Calculated properties

| Compound | Space group | System | Functional | Remark | Result |
|---|---|---|---|---|---|
| cubic CdTe | F-43m | pure shear stress on the (001) plane in the [100] direction | r2SCAN | - | lowest phonon frequency at 25.8% shear strain (small-supercell wavevectors, translational modes excluded, negative if imaginary) 0.69 THz |
| cubic BaF2 | Fm-3m | fluorite structure, uniaxial tension along [100], all other stress components relaxed | r2SCAN | past the first instability in r2SCAN | lowest normal-mode frequency of a small supercell at tensile strain ε = 17.5% (centre-of-mass translations omitted, negative for an unstable mode) -0.64 THz; lowest normal-mode frequency of a small supercell at tensile strain ε = 27.5% (centre-of-mass translations omitted, negative for an unstable mode) -4.46 THz; lowest normal-mode frequency of a small supercell at tensile strain ε = 42.5% (centre-of-mass translations omitted, negative for an unstable mode) -6.74 THz |